According to HSE, Ag2UO4 (space group I4/mmm) has a C13 of 65.18 GPa, a C33 of 144.2 GPa, a C44 of 13.84 GPa and a ν_VRH of 0.372.

At the HSE level, Zr2TiAg (space group P4/mmm) shows a C13 of 84.09 GPa, a C33 of 152.8 GPa, a C44 of 70.00 GPa, a ν_VRH of 0.276, a longitudinal sound velocity vl (polycrystalline) of 5.075 km s⁻¹ and a polycrystalline transverse sound velocity of 2.823 km s⁻¹.

At the GFN1-xTB (tight binding) level, Ag2MgI4 (space group P-42m) shows a C13 of 12.89 GPa, a C33 of 22.70 GPa, a C44 of 9.90 GPa, a ν_VRH of 0.310, a longitudinal sound velocity vl (polycrystalline) of 2.247 km s⁻¹ and a polycrystalline transverse sound velocity of 1.180 km s⁻¹.

At the GGA-PBEsol level, Pd2InGa (space group P4/mmm) shows a C13 of 122.9 GPa, a C33 of 180.0 GPa, a C44 of 47.86 GPa, a ν_VRH of 0.381, a longitudinal sound velocity vl (polycrystalline) of 4.289 km s⁻¹ and a polycrystalline transverse sound velocity of 1.881 km s⁻¹.

According to GGA-PBEsol, TiSi3C4 (space group R3m) has a C13 of 83.54 GPa, a C33 of 453.9 GPa, a C44 of 33.09 GPa and a ν_VRH of 0.315.

At the GGA-PBEsol level, Ta2CuAl (space group I4/mmm) shows a C13 of 143.9 GPa, a C33 of 226.1 GPa, a C44 of 134.2 GPa, a direction-averaged Drude plasma frequency of 5.389 eV, a bare in-plane plasma frequency ωp,ab of 6.242 eV and a ρ0λ averaged over transport directions of 10.95 10⁻¹⁶ Ω m².

At the GGA-PBEsol level, InMnVH6 (space group P312) shows a C13 of 27.50 GPa, a C33 of 70.65 GPa, a C44 of 13.07 GPa, a largest single-site spin moment (m_max) of 0.812 μB, a ν_VRH of 0.375 and a longitudinal sound velocity vl (polycrystalline) of 3.958 km s⁻¹.

At the DFT-LDA level, BeMgSe2 (space group P-4m2) shows a C13 of 51.93 GPa, a C33 of 106.4 GPa, a C44 of 30.18 GPa, a ν_VRH of 0.320, a longitudinal sound velocity vl (polycrystalline) of 5.111 km s⁻¹ and a polycrystalline transverse sound velocity of 2.631 km s⁻¹.

According to r²SCAN, WMoRh2 (space group P4/mmm) has a C13 of 200.0 GPa, a C33 of 504.3 GPa, a C44 of 194.8 GPa, a ν_VRH of 0.275, a longitudinal sound velocity vl (polycrystalline) of 6.121 km s⁻¹ and a polycrystalline transverse sound velocity of 3.410 km s⁻¹.

According to GGA-PBEsol, MgBeSn2As4 (space group I-4) has a C13 of 45.08 GPa, a C33 of 91.48 GPa, a C44 of 38.07 GPa, a ν_VRH of 0.286, a longitudinal sound velocity vl (polycrystalline) of 4.501 km s⁻¹ and a polycrystalline transverse sound velocity of 2.464 km s⁻¹.

According to GGA-PBEsol, Ti2AlRh (space group P4/mmm) has a C13 of 151.4 GPa, a C33 of 203.6 GPa, a C44 of 84.31 GPa and a ν_VRH of 0.401.